With r2SCAN+rVV10, we obtain for monoclinic (P21/c) Hf0.5Zr0.5O2 with La on 6.25% of the cation sites, Ce on 3.12% of the cation sites and compensating vacancies on 1.56% of the O sites (stress-free, one quasi-random Zr15Hf14La2CeO63 cell) a tr(ε^S)/3 (static, relative) of 20.1, a lowest principal static dielectric constant at constant strain of 16.9, a second-largest principal static permittivity at constant strain of 21.1 and an ε<sub>max</sub>^S (static, largest principal value) of 22.2.